Calculated properties

| Compound | System | Theory | Remark | Maxwellian electron-impact ionization rate coefficient at Te = 2 eV [m³/s] | Maxwellian electron-impact ionization rate coefficient at Te = 3 eV [m³/s] | Maxwellian electron-impact ionization rate coefficient at Te = 5 eV [m³/s] | Maxwellian electron-impact ionization rate coefficient at Te = 10 eV [m³/s] |
|---|---|---|---|---|---|---|---|
| gaseous ZnCpMe | name: (cyclopentadienyl)(methyl)zinc | binary-encounter-Bethe (BEB) theory on Hartree-Fock orbitals with an ωB97M-V threshold | not checked against measurements | 7.1e-16 | 4.5e-15 | 2.5e-14 | 1.2e-13 |
| gaseous LaH(OMe)2 | name: hydridodimethoxolanthanum | binary-encounter-Bethe (BEB) theory on Hartree-Fock orbitals with an ωB97M-V threshold | not checked against measurements; Hartree-Fock's electronic state may differ from DFT's | 6.9e-16 | 4.4e-15 | 2.3e-14 | 1.1e-13 |
| gaseous SiMe2F2 | name: difluorodimethylsilane | binary-encounter-Bethe (BEB) theory on Hartree-Fock orbitals with an ωB97M-V threshold | not checked against measurements | 6.9e-17 | 8.2e-16 | 7.4e-15 | 5e-14 |
| gaseous isoprene | name: 2-methyl-1,3-butadiene | binary-encounter-Bethe (BEB) theory on Hartree-Fock orbitals with an ωB97M-V threshold | not checked against measurements | 3.7e-16 | 2.6e-15 | 1.6e-14 | 8.2e-14 |
| gaseous SFCl | name: chlorofluorosulfur | binary-encounter-Bethe (BEB) theory on Hartree-Fock orbitals with an ωB97M-V threshold | not checked against measurements | 1.6e-16 | 1.3e-15 | 8.4e-15 | 4.5e-14 |
| gaseous AlH2Cl | name: chlorodihydridoaluminium | binary-encounter-Bethe (BEB) theory on Hartree-Fock orbitals with an ωB97M-V threshold | not checked against measurements | 1.3e-16 | 1.3e-15 | 9.8e-15 | 5.2e-14 |
| gaseous TiCl4 | name: titanium tetrachloride | binary-encounter-Bethe (BEB) theory on Hartree-Fock orbitals with an ωB97M-V threshold | not checked against measurements; Hartree-Fock's electronic state may differ from DFT's | 1.8e-16 | 2e-15 | 1.7e-14 | 9.7e-14 |
| gaseous WO(OMe)2 | name: dimethoxooxotungsten | binary-encounter-Bethe (BEB) theory on Hartree-Fock orbitals with an ωB97M-V threshold | not checked against measurements; Hartree-Fock's electronic state may differ from DFT's | 6.6e-16 | 3.7e-15 | 1.9e-14 | 9.4e-14 |
| gaseous CH2=CF | name: 1-fluorovinyl radical | binary-encounter-Bethe (BEB) theory on Hartree-Fock orbitals with an ωB97M-V threshold | not checked against measurements; its ionization threshold is unsure | 8e-17 | 6.9e-16 | 4.9e-15 | 2.8e-14 |
| gaseous SiI(OMe)2 | name: iododimethoxosilicon | binary-encounter-Bethe (BEB) theory on Hartree-Fock orbitals with an ωB97M-V threshold | not checked against measurements | 6.8e-16 | 4.4e-15 | 2.5e-14 | 1.2e-13 |
| gaseous phenol | - | binary-encounter-Bethe (BEB) theory on Hartree-Fock orbitals with an ωB97M-V threshold | not checked against measurements | 5.3e-16 | 3.4e-15 | 1.9e-14 | 9.5e-14 |
| gaseous TaMe3 | name: trimethyltantalum | binary-encounter-Bethe (BEB) theory on Hartree-Fock orbitals with an ωB97M-V threshold | not checked against measurements; Hartree-Fock's electronic state may differ from DFT's; a ground state's spin is unsure; spin-contaminated | 1.6e-15 | 7.3e-15 | 3.2e-14 | 1.3e-13 |
| gaseous OsBr3 | name: osmium tribromide | binary-encounter-Bethe (BEB) theory on Hartree-Fock orbitals with an ωB97M-V threshold | not checked against measurements; Hartree-Fock's electronic state may differ from DFT's | 4e-16 | 3.5e-15 | 2.4e-14 | 1.2e-13 |
| gaseous MnO3 | name: manganese trioxide | binary-encounter-Bethe (BEB) theory on Hartree-Fock orbitals with an ωB97M-V threshold | not checked against measurements; its ionization threshold is unsure; Hartree-Fock's electronic state may differ from DFT's | 2.6e-17 | 3.6e-16 | 3.6e-15 | 2.6e-14 |
| gaseous Sn(GeH3)Cl3 | name: trichloro(germyl)tin | binary-encounter-Bethe (BEB) theory on Hartree-Fock orbitals with an ωB97M-V threshold | not checked against measurements | 2.7e-16 | 2.8e-15 | 2.1e-14 | 1.2e-13 |
| gaseous n-C3F7OCF=CF2 | name: perfluoro(propyl vinyl ether) | binary-encounter-Bethe (BEB) theory on Hartree-Fock orbitals with an ωB97M-V threshold | not checked against measurements | 7.1e-17 | 6.9e-16 | 6.5e-15 | 5.5e-14 |